Crystal, System, Method, Remark, Result
the aqueous cleavage of the W-O bond of WO2(OH)-OWO2OH (a cluster model of WO3) by acid hydrolysis with H3O⁺, "6 further explicit waters, etchant at 1 mol/L, hydrolysis", ωB97M-V/SMD//B3LYP-D4, "this method missed its lab check; includes the metal's uptake of water; the metal may hold too few waters; forms with a further bridge, which can be much lower, were left out", electronic energy of the reactant complex relative to the separated reactants -136.1 kJ/mol; electronic energy of the transition state relative to the separated reactants (W-O breaks) -86.9 kJ/mol; electronic energy of the product complex relative to the separated reactants -102.7 kJ/mol
a-Si:H with 10 at.% H (H₁₂Si₁₀₈ model), "reaction Si-Si + CH3OH → Si-OCH3 + H-Si of one molecule with one Si-Si bond, at one 2.45 Å bond picked for a low transition state, with the attacked Si bonded to 1 H and 3 Si, and the leaving Si to 4 Si at angles of 109°, 119° and 122° to the bond, at the transition state", r²SCAN+rVV10, a learned potential made the glass, imaginary wavenumber with the rest of the glass held still 496 cm-1; distance from the attacked Si to the leaving Si 3.22 Å; distance from the attacked Si to the molecule's O 1.76 Å; distance from the molecule's O to the transferred H 1.10 Å; distance from the leaving Si to the transferred H 2.15 Å